DFT results

According to HSE06 on r2SCAN geometries, an O atom (bonded to 2 In and 1 Ga; 3.54 Å from the defect) at interstitial H (charge -1; as a hydroxyl; nearest metals Ga at 2.5 Å, Zn at 2.5 Å, Ga at 2.9 Å, Zn at 2.9 Å and Zn at 3.2 Å) in low-density amorphous InGaZnO₄ (4.75 g/cm³) (remark: such values missed their lab check; a learned potential made the glass; metals trap two of the electrons, and in HSE06 such forms are almost never as stable as charge +1; includes a lasting rearrangement of the glass) has a ¹⁷O QCC (C_Q) of 5.02 MHz.